* Mg4ZnO5 [C2/m], (100) surface, 8.6 Å film: SCAN EA 4.1 eV
* CoCu [P-6m2], (11-20) surface, 7.4 Å film: GGA-PBEsol average distance from each atom to its closest neighbor 2.353 angstrom, slab thickness d between the centres of the outermost atoms 6.114 angstrom, closest atom–atom distance 2.279 angstrom
* α-MoSi2 [#139], (001)-oriented surface, slab thickness = 11.7 Å: GGA-PBEsol near-Fermi-level density of states (DOS, window half-width ≈ 0.2 eV) 0.347 states/eV per atom
* LuF3 [P-3m1]: HSE06@PBE calculated direct band gap 10.12 eV
* PbSe, (001)-oriented slab, thickness ~9 Å, Ba replacing the outermost Pb atoms: HSE calculated energy band gap 1.8 eV
* Cd3Be3S5Se [#156], neutral Be vacancy (V_Be) (site 3 of 3), supercell size: 36 atoms: WC (remark: doubtful: the moment doesn't fit the electron count, so bands are partly filled on this k-mesh) net spin magnetization integrated over the cell 1.699 μB, highest spin magnetic moment among all atomic sites 0.255 μB
* La2AlGaO6 [R-3]: r²SCAN formation enthalpy -3.3 eV atom⁻¹
* ordered LiMg0.25Hg0.75 [#229]: GGA-PBE volume 18 Å³/atom
* NbGe2 [P3212], neutral Nb vacancy, 27-atom cell, Nb-rich: vdW-DF-cx (remark: doubtful: it includes the strain energy of another functional's geometry) ΔE_f 2.7 eV
* chalcopyrite AgInSe2 [I-42d], Pb substituting for In, 1 in 8: PET-OMat-S+D3(BJ) (machine-learned potential) ΔE_sub 1.1 eV
* ordered Hg0.6Zn0.2Cd0.2Se0.2Te0.8 [#8]: Stillinger-Weber (force field) isotropic aggregate V_S 1.554 km s⁻¹, elastic Debye temperature θ_D 164.5 K
* Bi2Sb4Te9 [#8], atomically thin sheet, 1-layer: r2SCAN+D3(BJ) average distance from each atom to its closest neighbor 3.033 angstrom, vertical height h between the lowest and highest atoms 7.483 angstrom, a-axis length 4.295 angstrom, unit-cell edge length b 22.36 angstrom
* ordered Mg0.5Zn0.5O [#156], Li atom occupying a Mg lattice site (Li_Mg), sublattice concentration 1/9: GGA-PBE (remark: doubtful: the moment doesn't fit the electron count, so bands are partly filled on this k-mesh) calculated maximum gap around the Fermi energy 1.893 eV, calculated ε(lowest unoccupied) − ε(highest occupied) 0.000 eV [measured: Mg0.5Zn0.5O (alloy): band gap = 4.5 eV (film, metastable solid solution)]
* YZrCl2 [#160]: optB88-vdW near-Fermi-level density of states (DOS, window half-width ≈ 0.2 eV) 0.913 states/eV per atom, mean magnitude of the group velocity on the Fermi surface 0.955 10⁵ m/s
* SnO2 [#154], (0001)-oriented surface, slab thickness = 8.3 Å: r²SCAN VBM depth below vacuum 7.7 eV [measured: SnO2 (P42/mnm): ionisation energy = 7.9 eV]
* KO3Cl phase II [R3m], (11-20) surface, 11.4 Å film: r2SCAN+D3(BJ) VBM depth below vacuum 6.7 eV
* Ga6PAs3Sb2 [#156], neutral As vacancy (V_As) (site 1 of 3), 36-atom cell, μ_i = μ_i(pure element): GGA-PBE ΔE_f 2.2 eV
* BaCu2As2 [#139], (101)-oriented surface, slab thickness = 3.9 Å: PET-MAD-S 1.6 (machine-learned potential) surface energy per unit area 0.7 J m-2
* Si6CN7 [#1], intermediate pair: PET-OMat-S (machine-learned potential) E_int of the pair (< 0 for attraction) -0.129 eV
* MoSi7C8 [R3m]: GGA-PBE a-axis length 3.101 angstrom, c 62.25 angstrom
* ordered Si0.5Ge0.5O2 [#109], (110)-oriented surface, slab thickness = 8.6 Å: GGA-PBEsol surface energy per unit area 1.1 J m-2
* ordered W0.5Mo0.5S1.5Te0.5 [#156], neutral S vacancy (V_S) (site 1 of 3), supercell size: 24 atoms: DFT-LDA calculated ε(lowest unoccupied) − ε(highest occupied) 0.083 eV
* ordered Mg0.5Zn0.5Cl2 [#12]: PBE0@PBE calculated energy band gap 6.7 eV
* SrZn2Si2 [#44], (010)-oriented surface, slab thickness = 4.4 Å: GGA-PBEsol (remark: doubtful) near-Fermi-level density of states (DOS, window half-width ≈ 0.2 eV) 0.563 states/eV per atom